* Ga2S2Te in I4_1md: DFT-LDA heat of formation -0.61 eV/atom
* Cd2ZnSeTe2 in I-4m2, +1.2% [001]/[100] shear strain: DFT (PBEsol) wavenumber of the lowest-lying optical phonon at the Brillouin zone centre (negative if imaginary) 37.75 cm⁻¹
* Li2CdSnSe2Te2 in C2, on the lattice of Li2CdGeSe2Te2: DFT (PBEsol) (remark: doubtful) ε∞ (isotropic average) 7.906, direction-averaged n(0) 2.812
* Rh2Ga2Ge in P-3m1: TM (remark: doubtful: the cell isn't fully relaxed) computed bandgap 0.00 eV
* cubic CsHgCl3: r2SCAN meta-GGA wavenumber of the lowest-lying optical phonon at the Brillouin zone centre (negative if imaginary) 38.58 cm⁻¹
* Al5PBi2Sb2 in R3m, biaxial ε∥ = +1.6%, (0001) plane: PET-OMat-S (machine-learned potential) wavenumber of the lowest-lying optical phonon at the Brillouin zone centre (negative if imaginary) 29.60 cm⁻¹
* Fe3Cu3Sb2As in P-6: optB88-vdW (remark: not the ground state) DOS within ~0.2 eV of EF 0.672 states/eV per atom, DOS spin polarization near EF -32.78 %, max. atomic spin moment ms 2.538 μB
* Mg2SiS4 in I-42m: HSE06 hybrid DFT V/N 23.5 Å^3/atom
* YTlSSe in P-6m2, -3.6% uniaxial strain along [0001]: WC strain energy per atom 7.358 meV atom⁻¹, axial stress under uniaxial loading (tensile positive) -2.398 GPa
* Rb2Sc2F4Br3Cl in I4mm, biaxial ε∥ = -3%, (001) plane: DFT-LDA strain energy per atom 21.04 meV atom⁻¹, average in-plane stress (tensile positive) -5.141 GPa
* Cs4Na2Li2TeSe3 in Fmm2, 4.5 GPa: PET-OMat-S (machine-learned potential) (remark: without LO-TO splitting) highest Γ-point phonon frequency 324 cm⁻¹
* Ni2AlGe in P4/mmm: r2SCAN-L V/N 12.1 Å^3/atom
* WTaGeSi3 in Cm: DFT (PBEsol) longitudinal acoustic velocity (polycrystalline average) 6.436 km/s, transverse sound velocity vt of the polycrystalline aggregate 4.014 km/s, ΘD (elastic) 543.3 K
* SrLa2O2F4 in I4/mmm: DFT (PBEsol) V/N 14.5 Å^3/atom
* Ca2InO3F in P4/nmm: r2SCAN meta-GGA orientationally averaged effective hole mass (harmonic average) 0.831 m₀
* V2Te in I4/mmm: r2SCAN meta-GGA heat of formation 0.09 eV/atom